DFT results

When tetragonal Pt₅GaP (P4/mmm, No. 123) (-1.5% strain applied along the [110] axis) is calculated with DFT (LDA), the density of states within about 0.2 eV of the Fermi level is 0.178 states/eV per atom.